{"formula": "boron subarsenide (B6As)", "case": "[0001]–[11-20] shear strain: +0.75%", "xc": "PBEsol", "average nearest-neighbor distance ⟨d_NN⟩ [Å]": 1.781, "minimum first-shell distance around B [Å]": 1.724, "longest B bond length in the first coordination shell [Å]": 1.998}
{"formula": "La2NiCdO6", "sg": "R-3", "case": "on the lattice of La2NiZnO6", "xc": "r2SCAN", "average nearest-neighbor distance ⟨d_NN⟩ [Å]": 1.960, "Cd-site bond length averaged over the 6 nearest neighbours [Å]": 2.128}
{"formula": "V4MnRu", "sg": "P4/mmm", "case": "+4.5% shear strain between [100] and [001]", "xc": "r2SCAN", "average nearest-neighbor distance ⟨d_NN⟩ [Å]": 2.495, "minimum first-shell distance around Ru [Å]": 2.544, "longest Ru bond length in the first coordination shell [Å]": 2.605}
{"formula": "VGaF3", "sg": "Pm-3m", "case": "+2% biaxial strain in the (001) plane, other dimensions held", "xc": "HSE06", "average nearest-neighbor distance ⟨d_NN⟩ [Å]": 2.267, "minimum first-shell distance around F [Å]": 2.073, "longest F bond length in the first coordination shell [Å]": 2.114}
{"formula": "LuNi5", "sg": "P6/mmm, No. 191", "case": "+3% uniaxial deformation along [0001], cell otherwise fixed", "xc": "PBEsol", "average nearest-neighbor distance ⟨d_NN⟩ [Å]": 2.459, "minimum first-shell distance around Lu [Å]": 2.748, "longest Lu bond length in the first coordination shell [Å]": 3.113}
{"formula": "stannite Cu2CdSnSe4", "sg": "I-42m, No. 121", "case": "[100]–[001] shear strain: +4.5%", "xc": "r2SCAN", "average nearest-neighbor distance ⟨d_NN⟩ [Å]": 2.469, "minimum first-shell distance around Sn [Å]": 2.576, "longest Sn bond length in the first coordination shell [Å]": 2.594}
{"formula": "Y2TaNbSn2", "sg": "P-4m2, No. 115", "case": "[110]–[001] shear strain: +3%", "xc": "r2SCAN", "average nearest-neighbor distance ⟨d_NN⟩ [Å]": 2.965, "minimum first-shell distance around Ta [Å]": 2.922, "longest Ta bond length in the first coordination shell [Å]": 3.000}
{"formula": "CuNbO3", "sg": "R-3, No. 148", "case": "constrained to the MnNbO3 lattice", "xc": "r2SCAN", "average nearest-neighbor distance ⟨d_NN⟩ [Å]": 1.949, "Cu-site bond length averaged over the 6 nearest neighbours [Å]": 2.265}
{"formula": "GeSi5", "sg": "P2/c, No. 13", "case": "under biaxial strain of +3% in the (001) plane, other dimensions fixed", "xc": "HSE06", "average nearest-neighbor distance ⟨d_NN⟩ [Å]": 2.410, "minimum first-shell distance around Ge [Å]": 2.444, "longest Ge bond length in the first coordination shell [Å]": 2.449}
{"formula": "MgPbSeTe", "sg": "Pmm2", "case": "on the lattice of MgHgSeTe", "xc": "PBEsol", "average nearest-neighbor distance ⟨d_NN⟩ [Å]": 2.601, "Pb-site bond length averaged over the 4 nearest neighbours [Å]": 2.884}
{"formula": "Ca3ScAu4", "sg": "P4/mmm, No. 123", "case": "under biaxial strain of -4.5% in the (001) plane, other dimensions fixed", "xc": "r2SCAN", "average nearest-neighbor distance ⟨d_NN⟩ [Å]": 2.949, "minimum first-shell distance around Au [Å]": 2.840, "longest Au bond length in the first coordination shell [Å]": 3.095}
{"formula": "AgSbS2", "sg": "Pnma, No. 62", "case": "under biaxial strain of +1% in the (010) plane, other dimensions fixed", "xc": "HSE06", "average nearest-neighbor distance ⟨d_NN⟩ [Å]": 2.498, "minimum first-shell distance around Ag [Å]": 2.578, "longest Ag bond length in the first coordination shell [Å]": 2.616}
{"formula": "Hf2TiO", "sg": "Cc, No. 9", "case": "constrained to the Hf2ZrO lattice", "xc": "r2SCAN", "average nearest-neighbor distance ⟨d_NN⟩ [Å]": 2.227, "Ti-site bond length averaged over the 2 nearest neighbours [Å]": 2.201}
{"formula": "CoNi2Pd", "sg": "P4/mmm", "case": "+2% biaxial strain in the (001) plane, other dimensions held", "xc": "PBEsol", "average nearest-neighbor distance ⟨d_NN⟩ [Å]": 2.492, "minimum first-shell distance around Co [Å]": 2.451, "longest Co bond length in the first coordination shell [Å]": 2.614}
{"formula": "Mn4Pt2Pd2CoNi3", "sg": "I4mm", "case": "on the lattice of Mn4Fe2Pd2CoNi3", "xc": "PBEsol", "average nearest-neighbor distance ⟨d_NN⟩ [Å]": 2.472, "Pt-site bond length averaged over the 13 nearest neighbours [Å]": 2.726}
{"formula": "FeTlO3", "sg": "R-3", "case": "+1.5% shear strain between [1-100] and [11-20]", "xc": "r2SCAN", "average nearest-neighbor distance ⟨d_NN⟩ [Å]": 1.954, "minimum first-shell distance around Fe [Å]": 1.840, "longest Fe bond length in the first coordination shell [Å]": 1.850}